| formula | space group | system | functional | isotropic surface stress f (tensile positive) [N/m] |
|---|---|---|---|---|
| ScRh2Ge(001) surface | I4/mmm | a half-occupied layer of ScGe termination above 2 Rh | DFT-r2SCAN | 1.1 |